Li1 Sb1 Sn2 Te4 (space group P2/m), 119Sn Mössbauer spectrum by r²SCAN+rVV10 → average Mössbauer isomer shift (IS) referenced to CaSnO₃ or SnO₂ 3.41 mm/s
Bi1 Ni2 O6 Sb1 (space group R3) by r²SCAN+U shifted to the HSE06 gap → refractive index at 589 nm (E ⊥ c) 2.30, refractive index at 589 nm for light polarized along c 2.27
Ba1 Hg1 O2 (space group R-3m) by r²SCAN shifted to the HSE06 gap → long-wavelength refractive index 1.88, high-frequency dielectric constant ε∞ 3.53, refractive index at 589 nm 1.93, birefringence Δn at long wavelengths 0.292, birefringence at 589 nm 0.331, V-number 24
C3 Mo1 Ti2 (space group Pnma) by DFT (r2SCAN) → ε′(633 nm) 5.0, optical dielectric constant (imaginary part, 633 nm) 13